Calculated properties

Ru-Pt-Pd compound RuPt4Pd3 (space group I4/mmm) / r²SCAN / density of states N(E) averaged over approximately E_F ± 0.2 eV: 1.477 states/eV per atom
Au-Ga compound AuGa (space group P63/mmc), (10-10)-oriented surface, 10.0 Å thin film / GGA-PBEsol / density of states N(E) averaged over approximately E_F ± 0.2 eV: 0.430 states/eV per atom
ordered Ga1.5Al0.5NAs (space group Cm) / MS0 / density of states N(E) averaged over approximately E_F ± 0.2 eV: 0.111 states/eV per atom
Ti3FeIr2 (space group P4/mmm), (101) surface, 11.2 Å film / GGA-PBEsol / density of states N(E) averaged over approximately E_F ± 0.2 eV: 0.767 states/eV per atom
Sc-Zn-Ga compound Sc3Zn7Ga2 (space group C2/m), (100)-oriented surface, 4.2 Å thin film / HSEsol (remark: doubtful) / density of states N(E) averaged over approximately E_F ± 0.2 eV: 0.438 states/eV per atom
Sc2NiAl4Si2 (scandium nickel aluminum silicide), (001)-oriented film, approximately 9 Å thick, indexed in the ordered unit cell, with Lu on the outermost Sc sites / GGA-PBEsol / density of states N(E) averaged over approximately E_F ± 0.2 eV: 0.550 states/eV per atom
Pd-Sn compound PdSn (space group P63/mmc), (10-10)-oriented surface, 7.1 Å thin film / r²SCAN / density of states N(E) averaged over approximately E_F ± 0.2 eV: 0.441 states/eV per atom
Ca-Ga compound CaGa4 (space group C2/m), (010)-oriented surface, 12.1 Å thin film / GGA-PBEsol / density of states N(E) averaged over approximately E_F ± 0.2 eV: 0.374 states/eV per atom